{"formula": "triclinic C14H19NO3S", "sg": "No. 2", "xc": "r²SCAN+rVV10", "electron band mass [m_e]": 15.00}
{"formula": "orthorhombic AuCl5", "sg": "No. 63", "xc": "r²SCAN+rVV10", "electron band mass [m_e]": 0.56}
{"formula": "tetragonal Gd2Ti2O5S2 (gadolinium titanium oxysulfide)", "sg": "No. 139", "xc": "r2SCAN meta-GGA", "electron band mass [m_e]": 0.93}
{"formula": "monoclinic C6H13NO4", "sg": "No. 13", "xc": "r²SCAN+rVV10", "electron band mass [m_e]": 7.70}
{"formula": "orthorhombic Sr2NbWN5", "sg": "No. 36", "xc": "r2SCAN meta-GGA", "electron band mass [m_e]": 1.90}
{"formula": "rhombohedral Ag2Cd(CO3)2", "sg": "No. 148", "xc": "r2SCAN meta-GGA", "electron band mass [m_e]": 0.58}
{"formula": "MnZn2H5", "sg": "Imm2", "xc": "r2SCAN meta-GGA", "electron band mass [m_e]": 1.90}
{"formula": "MgAl2Se4", "sg": "R-3m", "xc": "r²SCAN+rVV10", "electron band mass [m_e]": 0.21}
{"formula": "monoclinic YBiSe3", "sg": "No. 11", "xc": "r²SCAN+rVV10", "electron band mass [m_e]": 0.76}
{"formula": "monoclinic NiWO4 (nickel tungstate)", "sg": "No. 12", "xc": "r²SCAN+U", "electron band mass [m_e]": 2.70}
{"formula": "C9H12ClCuN5O6", "sg": "P-1", "xc": "r²SCAN+rVV10", "electron band mass [m_e]": 6.00}
{"formula": "Ba6Ca6Mg(CO3)13", "sg": "R3", "xc": "r2SCAN meta-GGA", "electron band mass [m_e]": 2.80}
{"formula": "monoclinic BaLa2WO7", "sg": "No. 14", "xc": "r2SCAN meta-GGA", "electron band mass [m_e]": 3.20}
{"formula": "orthorhombic RbKPuO4", "sg": "No. 63", "xc": "r2SCAN meta-GGA", "electron band mass [m_e]": 2.60}
{"formula": "monoclinic C8H5ClO3", "sg": "No. 14", "xc": "r²SCAN+rVV10", "electron band mass [m_e]": 12.00}
{"formula": "tetragonal BiAlSeCl4", "sg": "No. 82", "xc": "r²SCAN+rVV10", "electron band mass [m_e]": 2.50}
{"formula": "Ag2ReCl6", "sg": "R-3", "xc": "r²SCAN+rVV10", "electron band mass [m_e]": 2.70}
{"formula": "orthorhombic Zr2O(AsO4)2", "sg": "No. 64", "xc": "r2SCAN meta-GGA", "electron band mass [m_e]": 1.40}
{"formula": "monoclinic SrCuSbSe3", "sg": "No. 11", "xc": "r²SCAN+rVV10", "electron band mass [m_e]": 0.30}
{"formula": "monoclinic NaCoMnCl6", "sg": "No. 15", "xc": "r²SCAN+U", "electron band mass [m_e]": 8.50}
{"formula": "K2AcNpTe4", "sg": "P2/m", "xc": "r²SCAN+rVV10", "electron band mass [m_e]": 0.76}
{"formula": "tetragonal Sr(OH)Cl·2H2O", "sg": "No. 129", "xc": "r²SCAN+rVV10", "electron band mass [m_e]": 0.47}
{"formula": "tetragonal BiCrHfO6", "sg": "No. 102", "xc": "r²SCAN+U", "electron band mass [m_e]": 1.10}
{"formula": "Y6MnGe2S14", "sg": "P3", "xc": "r2SCAN meta-GGA", "electron band mass [m_e]": 3.20}
{"formula": "monoclinic C6H18Cl2N2O2Zn", "sg": "No. 4", "xc": "r²SCAN+rVV10", "electron band mass [m_e]": 0.62}
{"formula": "C16H18N4O2", "sg": "P-1", "xc": "r²SCAN+rVV10", "electron band mass [m_e]": 4.80}
{"formula": "SrPaBr6", "sg": "C2/c", "xc": "r²SCAN+rVV10", "electron band mass [m_e]": 45.00}
{"formula": "rhombohedral CeBr2F", "sg": "No. 160", "xc": "r²SCAN+rVV10", "electron band mass [m_e]": 48.00}
{"formula": "monoclinic C9H12N2O4", "sg": "No. 9", "xc": "r²SCAN+rVV10", "electron band mass [m_e]": 11.00}
{"formula": "monoclinic SnSe (tin selenide)", "sg": "No. 11", "xc": "r²SCAN+rVV10", "electron band mass [m_e]": 0.19}
{"formula": "cubic LiYPtSn", "sg": "No. 216", "xc": "r2SCAN meta-GGA", "electron band mass [m_e]": 0.93}
{"formula": "monoclinic ordered Na1.5Li0.5ZrS3", "sg": "No. 12", "xc": "r2SCAN meta-GGA", "electron band mass [m_e]": 0.77}